Ta3N5 glass, one H2 molecule by r²SCAN+rVV10 (remark: not checked against measurements; a learned potential made the glass; for the intact gas, which may also react with the glass) -> E(host + gas) − E(host) − E(free gas) at the most stable site (median of 5 cells) 0.19 eV, energy of solution from the free gas into the most stable site, zero-point energy included (negative if bound, median of 5 simulation cells) 0.34 eV
amorphous SiBCN containing 8 atomic percent hydrogen (modeled as Si28B24N54C8H10), one NO molecule by PBE0-D3(BJ) on r²SCAN+rVV10 geometries (remark: not checked against measurements; the glass is a bond-switching model; the search can miss sites where the gas takes an electron or reacts; for the intact gas, which may also react with the glass; in some cells counted from a lower form of the glass, or a structure isn't fully relaxed, or another electronic state may be lower) -> E(host + gas) − E(host) − E(free gas) at the most stable site (median of 5 cells) -0.32 eV
Y2Si2O7 glass, one H2 molecule by rev-vdW-DF2 on r²SCAN+rVV10 geometries (remark: not checked against measurements; a learned potential made the glass) -> E(host + gas) − E(host) − E(free gas) at the most stable site (median of 5 cells) -0.05 eV
glassy SiO_x at x = 1.75 (Si40O70 structural model), one NH3 molecule by r²SCAN on r²SCAN+rVV10 geometries (remark: not checked against measurements; the glass is a bond-switching model) -> E(host + gas) − E(host) − E(free gas) at the most stable site (median of 5 cells) -0.47 eV